According to r2SCAN+U+rVV10, the (111) surface of Cu2O [Cccm, No. 66] (remark: may be polar) has a specific surface energy of 1.1 J m⁻².
According to r2SCAN+U+rVV10, the (100) surface of CaTiF5 [C2/c, No. 15] has a specific surface energy of 0.6 J m⁻².
According to r2SCAN meta-GGA, the (021) surface of Ta2NiRhBe2 [Cmcm] (no spin) has a specific surface energy of 2.5 J m⁻².
According to r2SCAN meta-GGA, the (001) surface of RhAs [Pnma] has a specific surface energy of 0.9 J m⁻².
At the r2SCAN+rVV10 level, the (10-17) surface of Cs6SnO [R3m] shows a specific surface energy of 0.2 J m⁻².
At the r2SCAN meta-GGA level, the (100) surface of CsGaTiO4 [Pna21, No. 33] (remark: may be polar) shows a specific surface energy of 1.3 J m⁻².
At the r2SCAN meta-GGA level, the (01-12) surface of rhombohedral PbZrO3 [R3c, No. 161] (remark: may be polar) shows a specific surface energy of 1.1 J m⁻².
At the DFT (PBEsol) level, the (151) surface of VCoB3 [Cmcm, No. 63] (no spin) shows a specific surface energy of 3.0 J m⁻².
According to r2SCAN+rVV10, the (100) surface of NaMg2GaTe4 [Pc, No. 7] (remark: may be polar) has a specific surface energy of 0.4 J m⁻².
According to r2SCAN meta-GGA, the (102) surface of InAl3P4 [I-42m, No. 121] has a specific surface energy of 0.9 J m⁻².
According to r2SCAN meta-GGA, the (010) surface of Sn7Nb4O24 [P2/m, No. 10] has a specific surface energy of 1.1 J m⁻².
According to r2SCAN meta-GGA, the (101) surface of YPt2Cu7Au3 [Imm2, No. 44] has a specific surface energy of 1.4 J m⁻².
According to r2SCAN meta-GGA, the (0001) surface of InAlS3 [P61, No. 169] (remark: perhaps lowered by a distortion) has a specific surface energy of 0.6 J m⁻².
According to r2SCAN meta-GGA, the (11-20) surface of AcWN3 [R3m, No. 160] (remark: may be polar) has a specific surface energy of 2.4 J m⁻².
According to r2SCAN meta-GGA, the (001) surface of MgZnSnO4 [I-42d, No. 122] (remark: may be polar) has a specific surface energy of 1.9 J m⁻².
According to r2SCAN meta-GGA, the (100) surface of Ni6SnSb [P4/mmm, No. 123] (no spin) has a specific surface energy of 1.4 J m⁻².
At the r2SCAN meta-GGA level, the (0001) surface of Ba2Zr6N9 [P-31m, No. 162] shows a specific surface energy of 0.5 J m⁻².
According to r2SCAN meta-GGA, the (10-11) surface of ScHfN2 [P-3m1, No. 164] has a specific surface energy of 1.9 J m⁻².
According to r2SCAN meta-GGA, the (11-20) surface of phenakite-type Li2MoO4 has a specific surface energy of 0.5 J m⁻².
At the r2SCAN meta-GGA level, the (112) surface of LiMg4Zn2AlTe8 [I-4m2] shows a specific surface energy of 0.3 J m⁻².
At the r2SCAN meta-GGA level, the (310) surface of SiAs2O5 [Cmc21, No. 36] shows a specific surface energy of 0.0 J m⁻².
According to r2SCAN meta-GGA, the (10-2) surface of NiV11O18 [P1, No. 1] has a specific surface energy of 1.4 J m⁻².
At the r2SCAN meta-GGA level, the (21-30) surface of NdNiAl [P-62m, No. 189] (no spin) shows a specific surface energy of 1.3 J m⁻².
At the r2SCAN meta-GGA level, the (20-21) surface of Ti4Ni3Pd9 [P-6m2, No. 187] (no spin) shows a specific surface energy of 2.0 J m⁻².